First-principles data

Hg2ZnSeTe2 [Cm], (0 1 0) facet, 8.8 Å film by MS1 (remark: doubtful: it includes the strain energy of another functional's geometry) → surface energy γ 0.15 J/m2